| compound | space group | case | functional | remark | result |
|---|---|---|---|---|---|
| Ni1 Pd1 Pt2 Zr4 | P1, no. 1 | P1 order with 56% unlike pairs | r2SCAN | - | E$_f$ -0.89 eV atom⁻¹ |
| Ag9 Ni1 Ta2 | P4/mmm, no. 123 | - | PBEsol | - | magnetization M 0.21 Bohr magnetons per atom |
| S2 Se1 Y2 | R$\bar{3}$m, no. 166 | - | rMS-RPBEl | - | electron effective mass 0.79 m₀ |
| Ca2MgCo2 | Immm | - | PBEsol | - | longitudinal sound velocity v$_l$ (polycrystalline) 4.792 km s⁻¹; transverse sound velocity v$_t$ of the polycrystalline aggregate 2.444 km s⁻¹; Debye temperature Θ$_D$ from the average sound velocity 301.0 K |
| Bi1 Ca1 F1 Se2 | P4/nmm, no. 129 | - | PBEsol | - | computed energy band gap 0.60 eV |
| Cd3HgS3Te | P3m1 | at 4 GPa | PBEsol | - | cell volume per atom 25.3 Å³/atom |
| Mg3 Rh4 V1 | R$\bar{3}$m, no. 166 | - | r2SCAN | - | D(E) averaged from about 0.2 eV below to about 0.2 eV above E$_F$ 0.436 states/eV per atom |
| Ba1 Fe2 Lu1 O5 | P4/mmm, no. 123 | - | PBEsol+DMFT | - | largest long-lived d-shell local moment in the paramagnetic state 4.056 μ_B; max. d-shell μ$_{inst}$ 4.126 μ_B |
| Mn3 Ta1 Zr2 | P4/mmm, no. 123 | +1.6% uniaxial strain along [001] | PBEsol | doubtful | magnetization M 0.16 Bohr magnetons per atom |
| MnSnGe | I4mm | - | PBEsol+DMFT | - | largest long-lived d-shell local moment in the paramagnetic state 2.880 μ_B; max. d-shell μ$_{inst}$ 3.192 μ_B |
| Al1 Mo5 | Cmmm, no. 65 | - | SevenNet-l3i5 (machine-learned potential) | - | G$_H$ 42.24 GPa; isotropic Young's modulus in the Voigt–Reuss–Hill (VRH) scheme 119.1 GPa; VRH Poisson's ratio 0.410; longitudinal sound velocity v$_l$ (polycrystalline) 5.574 km s⁻¹; transverse sound velocity v$_t$ of the polycrystalline aggregate 2.176 km s⁻¹; Debye temperature Θ$_D$ from the average sound velocity 293.2 K |
| RhNi2Pt2 | C2/m | - | LDA | doubtful: the smearing may have much effect on the result | magnetization M 0.16 Bohr magnetons per atom |
| Mo10CuRhAl4 | I-42m | - | PBEsol | - | D(E) averaged from about 0.4 eV below to about 0.4 eV above E$_F$ 0.616 states/eV per atom |
| Au4 Nb1 | I4/mmm, no. 139 | - | r²SCAN+D3(BJ)+SOC | - | E$_f$ -0.12 eV atom⁻¹ |
| Au7 Pt2 | P$\bar{3}$1m, no. 162 | - | EAM (force field) | - | K$_0$ 168 GPa |
| O6 V2 Zr1 | Cm, no. 8 | spins parallel | LDA | - | magnetization M 0.22 Bohr magnetons per atom |
| Co3 Mn1 | P4/mmm, no. 123 | - | MEAM (force field) | - | cell volume per atom 11.2 Å³/atom |
| Zn2SiO4-V | Imma | -1.5% biaxial strain in the (001) plane | rigid-ion Morse (force field) | - | elastic strain energy 4.553 meV atom⁻¹; average in-plane normal stress (+ tensile, − compressive) -5.229 GPa |
| Al2 Mo1 Ti3 | P$\bar{3}$m1, no. 164 | - | PET-OMAD-S (machine-learned potential) | - | cell volume per atom 15.6 Å³/atom |
| Al1 Cr1 | Fd$\bar{3}$m, no. 227 | - | WC | - | cell volume per atom 12.8 Å³/atom |
| S2 Se2 Sn1 Ti1 | C2/m, no. 12 | -0.8% biaxial strain in the (100) plane | r²SCAN+rVV10 | - | cell volume per atom 22.7 Å³/atom |
| Y6OsO12 | R-3 | - | optPBE-vdW | - | E$_f$ -3.32 eV atom⁻¹ |
| Al1 Co1 Fe1 Ga1 Nb2 Ni2 | Pmm2, no. 25 | - | r2SCAN | - | cell volume per atom 13.2 Å³/atom |
| TiCo4Al3 | I4/mmm | at 9 GPa | PET-OMat-S (machine-learned potential) | - | cell volume per atom 11.4 Å³/atom |
| Sc3InB2N6 | Amm2 | - | PET-MAD-S 1.6 (machine-learned potential) | - | E$_f$ -0.73 eV atom⁻¹ |
| Mo1 Nb2 O8 | Cmm2, no. 35 | - | GW (G0W0 from PBEsol) | - | computed lowest direct bandgap 3.137 eV |
| Cu1 Lu1 P2 | P4/nmm, no. 129 | - | SG4 | - | D(E) averaged from about 0.2 eV below to about 0.2 eV above E$_F$ 0.192 states/eV per atom |
| Au5 Mo3 | Pmm2, no. 25 | - | PET-OMat-S (machine-learned potential) | - | lowest optical phonon frequency at Γ (imaginary shown as negative) 59.93 1/cm |
| Al1 Mg3 Pd4 | P4/mmm, no. 123 | P4/mmm order with 33% unlike pairs | PBEsol | - | cell volume per atom 15.2 Å³/atom |
| Co1 Ga3 Ni2 | P4/mmm, no. 123 | - | SevenNet-0 (machine-learned potential) | - | G$_H$ 29.71 GPa; isotropic Young's modulus in the Voigt–Reuss–Hill (VRH) scheme 83.87 GPa; C11 167.4 GPa; C12 153.6 GPa; C13 150.4 GPa; C33 177.7 GPa |
| Co3 Re1 | P6$_3$/mmc, no. 194 | on the lattice of ReIr3 | LDA | - | magnetization M 0.44 Bohr magnetons per atom |
| Bi1 O8 Sb1 Sc2 | Cmmm, no. 65 | - | SevenNet-0 (machine-learned potential) | - | K$_0$ 150 GPa |